Calculated properties

triclinic Ti2ZrCaO7 (P-1) was studied in DFT-r2SCAN, where its nearest neighbours (Ti–O) equals 1.80 Å, its nearest neighbours (Zr–O) equals 2.02 Å and its nearest neighbours (Ca–O) equals 2.38 Å.